{"formula": "ZnTe", "case": "substitutional Mg impurity at the Zn site, neutral, defect concentration 1 × 10²⁰ cm⁻³", "xc": "HSE06 (partly with r2SCAN force constants) + T-matrix and Boltzmann transport", "remark": "the same calculation in r2SCAN missed its lab check; the change in the bonds probably reaches beyond the atoms calculated", "mean phonon-defect scattering rate at 0.5 THz (mass perturbation only) [ns⁻¹]": 0.0096, "mean phonon-defect scattering rate at 1 THz (mass perturbation only) [ns⁻¹]": 0.23, "mean phonon-defect scattering rate at 1.5 THz (mass perturbation only) [ns⁻¹]": 2.8, "mean phonon-defect scattering rate at 2 THz (mass perturbation only) [ns⁻¹]": 12}
{"formula": "GaAs", "case": "substitutional W impurity at the Ga site, charge state q = 0, spin S = 1/2, defect density 1×10²⁰ cm⁻³", "xc": "HSE06 (partly with r2SCAN force constants) + T-matrix and Boltzmann transport", "remark": "the same calculation in r2SCAN missed its lab check; leaves out scattering by the defect's spin or reorientation; from a small supercell, whose images affect the defect strongly; the force constants are rough", "mean phonon-defect scattering rate at 0.5 THz (mass perturbation only) [ns⁻¹]": 0.030, "mean phonon-defect scattering rate at 1 THz (mass perturbation only) [ns⁻¹]": 0.79, "mean phonon-defect scattering rate at 1.5 THz (mass perturbation only) [ns⁻¹]": 14, "mean phonon-defect scattering rate at 2 THz (mass perturbation only) [ns⁻¹]": 66, "mean phonon-defect scattering rate at 3 THz (mass perturbation only) [ns⁻¹]": 23, "mean phonon-defect scattering rate at 4 THz (mass perturbation only) [ns⁻¹]": 6.9}
{"formula": "ZnO", "case": "substitutional Cu impurity at the Zn site, defect conc. 1E20/cm3, q = +1, 2 unpaired e⁻, excl. free-carrier scattering", "xc": "r2SCAN + T-matrix and Boltzmann transport", "remark": "this method missed its lab check on dopants that give free carriers; leaves out scattering by the defect's spin or reorientation; the change in the bonds probably reaches beyond the atoms calculated; sensitive to a small gap between the defect's levels", "mean phonon-defect scattering rate at 1.5 THz (mass perturbation only) [ns⁻¹]": 0.00079, "mean phonon-defect scattering rate at 2 THz (mass perturbation only) [ns⁻¹]": 0.0029, "mean phonon-defect scattering rate at 3 THz (mass perturbation only) [ns⁻¹]": 0.042, "mean phonon-defect scattering rate at 4 THz (mass perturbation only) [ns⁻¹]": 0.064}
{"formula": "4H-SiC", "case": "substitutional Ca impurity at the C site, 4H, Ca on the C(h) site, relaxed off-center, q = +3, 1 unpaired electron, 1×10²⁰ cm⁻³, no free-carrier scattering", "xc": "r2SCAN + T-matrix and Boltzmann transport", "remark": "this method missed its lab check on dopants that give free carriers; leaves out scattering by the defect's spin or reorientation; rough, as its electronic state depends on the k-points", "mean phonon-defect scattering rate at 2 THz (mass perturbation only) [ns⁻¹]": 0.075, "mean phonon-defect scattering rate at 3 THz (mass perturbation only) [ns⁻¹]": 0.42, "mean phonon-defect scattering rate at 4 THz (mass perturbation only) [ns⁻¹]": 1.5, "mean phonon-defect scattering rate at 6 THz (mass perturbation only) [ns⁻¹]": 13, "mean phonon-defect scattering rate at 8 THz (mass perturbation only) [ns⁻¹]": 70, "mean phonon-defect scattering rate at 12 THz (mass perturbation only) [ns⁻¹]": 29}